DFT results

Calculations on Zr2Rh2In (P4/mbm) with HSE06 (remark: doubtful: it includes the strain energy of another functional's geometry) yield an energy of formation of -0.90 eV/atom.
Calculations on a sheet of Ca2CdI6 (P-31m) (1 layer) with MACE-MPA-0+D3(BJ) (machine-learned potential) yield an energy of formation of -1.55 eV/atom.
Calculations on PtSe4 (P21/c) with TM (remark: doubtful: it includes the strain energy of another functional's geometry) yield an energy of formation of -0.16 eV/atom.
Calculations on Co2Ni3Pt5Cu6 (P1) with r²SCAN yield an energy of formation of -0.05 eV/atom.
Calculations on SnBiSe3 (R-3) with rev-vdW-DF2 yield an energy of formation of -0.31 eV/atom.
Calculations on ZrAu (P4/nmm) with r²SCAN+SOC (remark: doubtful: it includes the strain energy of another functional's geometry) yield an energy of formation of -0.63 eV/atom.
Calculations on Sr4Pd8BiSb3 (Fmm2) with PET-OMat-S (machine-learned potential) yield an energy of formation of -0.71 eV/atom.
With PET-OMAD-S (machine-learned potential), we obtain for Hf3N (R-3c) an energy of formation of -1.07 eV/atom.